Calculated properties

Calculations on the recoil ejection of O from the surface of O-modified Ru(101̄0) (4.4 O nm⁻² added to the bare surface) (0.92 nm² slab at 0 K, outermost O launched along the outward normal, 3 bonds to substrate Ru) with r²SCAN (remark: this method missed its lab check on differences between elements' cohesive energies) yield a frozen-geometry removal energy E_rem of neutral O of 5.97 eV.

With RPBE on r2SCAN geometries, we obtain for the recoil ejection of O from the surface of fluorinated monoclinic HfO2(-111), with 18.3 F per nm² (kick along the outward normal to the O atom, which has 4 O-Hf bonds to the surface and lies 2.94 Å below the highest atom, 1.31 nm² cell at 0 K) (remark: not checked against measurements) a frozen-geometry removal energy E_rem of neutral O of 8.66 eV.

With PBEsol on r2SCAN geometries, we obtain for the recoil ejection of GaF from the surface of rearranged form of fluorinated β-Ga2O3(010), with terminal F and bridging F (GaF (bridging ligands included) kicked normal to and out of the surface, 2 Ga-O, 3 Ga-F and 1 F-Ga bonds to the surface, Ga lying 1.57 Å below the top atom, 1.37 nm² lateral cell, 0 K) (remark: not checked against measurements) an energy required to fully detach neutral GaF without re-optimisation of either fragment of 9.96 eV.

Calculations on the recoil ejection of F from the surface of F-modified H-Si(110) (originally one H on each top Si, 0.8 F/nm² in place of H) (outermost F coordinated to 1 Si of the surface, kicked straight out along the normal, lateral cell area 1.25 nm², 0 K) with PBEsol on r2SCAN geometries (remark: the same calculation in r2SCAN missed its lab check on differences between elements' cohesive energies) yield a frozen-geometry removal energy E_rem of neutral F of 6.17 eV.

With RPBE on r2SCAN geometries, we obtain for the recoil ejection of Mo from the surface of single layer of MoS₂ (T = 0 K, cell area A = 1.40 nm², outward recoil ⊥ surface, Mo bound to 6 substrate S atoms, height −1.56 Å relative to the topmost atom) (remark: not checked against measurements) a frozen-geometry removal energy E_rem of neutral Mo of 13.22 eV.

With r²SCAN, we obtain for the recoil ejection of CuO from the surface of O-modified Cu(111) (1.5 O nm⁻² added to the bare surface) (kick along the outward normal to the group CuO as a whole with ligands that it shared with its neighbours, which has 9 Cu-Cu and 2 O-Cu bonds to the surface and whose Cu lies 1.09 Å below the highest atom, 0.66 nm² cell at 0 K) (remark: this method missed its lab check on differences between elements' cohesive energies) an energy required to fully detach neutral CuO without re-optimisation of either fragment of 6.33 eV.

Calculations on the recoil ejection of AlO from the surface of O-modified Al(111) (3.6 O nm⁻² added to the bare surface) (kick along the outward normal to the entire AlO group with the ligands it shares with neighbours, 6 Al–Al, 1 Al–O and 2 O–Al surface bonds, Al 0.61 Å beneath the top atom, cell area 0.83 nm², 0 K) with r2SCAN+rVV10 on r2SCAN geometries (remark: the same calculation in r2SCAN missed its lab check on differences between elements' cohesive energies) yield an energy required to fully detach neutral AlO without re-optimisation of either fragment of 8.12 eV.

With PBEsol on r2SCAN geometries, we obtain for the recoil ejection of TiCl from the surface of surface obtained by adding 2.8 Cl atoms per nm² to the bare (100) face of TiN (surface-normal impulse toward the vacuum on all of TiCl, linked to the slab by 5 Ti–N bonds, its Ti located 2.31 Å below the uppermost atom, 0.71 nm² cell at 0 K) (remark: not checked against measurements) an energy required to fully detach neutral TiCl without re-optimisation of either fragment of 9.25 eV.

With r2SCAN+rVV10 on r2SCAN geometries, we obtain for the recoil ejection of AlF from the surface of α-phase Al₂O₃(0001), bare before modification, O replaced by 2 F, 7.3 per nm² (AlF kicked collectively along the outward normal, 1 Al–O + 2 Al–F bonds to the surface, Al depth 0.88 Å below the top atom, cell area 1.37 nm², 0 K) (remark: not checked against measurements) an energy required to fully detach neutral AlF without re-optimisation of either fragment of 12.19 eV.

With HSE06 on r2SCAN geometries, we obtain for the recoil ejection of Ga(OH) from the surface of GaN(0001) with every top Ga capped, three quarters by OH and one quarter by H₂O (surface-normal impulse toward the vacuum on all of Ga(OH), linked to the slab by 3 Ga–N bonds, its Ga located 2.34 Å below the uppermost atom, 1.05 nm² cell at 0 K) (remark: not checked against measurements) an energy required to fully detach neutral Ga(OH) without re-optimisation of either fragment of 7.30 eV.

With HSE06 on r2SCAN geometries, we obtain for the recoil ejection of NH from the surface of amorphous Si2N2O with 1.7 NH2, 3.4 OH and 3.4 NH per nm² (kick along the outward normal to the group NH as a whole, which has 2 N-Si bonds to the surface and whose N lies 1.94 Å below the highest atom, 1.18 nm² cell at 0 K) (remark: not checked against measurements; a learned potential made the glass) an energy required to fully detach neutral NH without re-optimisation of either fragment of 7.37 eV.